Computed values

UTiV2O10 [C2/c] by r2SCAN, of the electrons alone, at long wavelengths → refractive index (RI) 2.432, birefringence δ 0.338
BeO [P4_2/mnm] by r2SCAN, of the electrons alone, at long wavelengths → refractive index (RI) 1.696, birefringence δ 0.014; vs experimental value: BeO (P63mc): size of the birefringence = 0.014 (single crystal); BeO (hexagonal, P63mc): refractive index = 1.72 (at 589 nm)
NaAuTe [Pnma] by r2SCAN, of the electrons alone, at long wavelengths → refractive index (RI) 2.533, birefringence δ 0.701
Ni2P3S [P-1] by r2SCAN, of the electrons alone → refractive index (RI) 4.257, birefringence δ 0.481
RbNbS2 [P63/mmc] by r2SCAN, of the electrons alone → refractive index (RI) 3.232
TaO(PO4) [Imm2] by r2SCAN, of the electrons alone, at long wavelengths → refractive index (RI) 1.975, birefringence δ 0.136
YB3O6 [C2] by PBEsol, of the electrons alone, at long wavelengths → refractive index (RI) 1.667, birefringence δ 0.129
HgHfF6 [R-3] by r2SCAN, of the electrons alone, at long wavelengths → refractive index (RI) 1.549, birefringence δ 0.040
CsInF4 [P4/mbm] by r2SCAN, of the electrons alone, at long wavelengths → refractive index (RI) 1.497, birefringence δ 0.003
SbF3 [Aea2] by r2SCAN, of the electrons alone, at long wavelengths → refractive index (RI) 1.648, birefringence δ 0.088; vs experimental value: SbF3 (Ama2): refractive index = 1.62 (at 589 nm, middle principal value)
LiF [P6_3mc] by r2SCAN, of the electrons alone, at long wavelengths → refractive index (RI) 1.354, birefringence δ 0.002; vs experimental value: LiF (Fm-3m): refractive index = 1.394
poyarkovite (Hg3OCl) by r2SCAN, of the electrons alone, at long wavelengths → refractive index (RI) 2.554, birefringence δ 0.162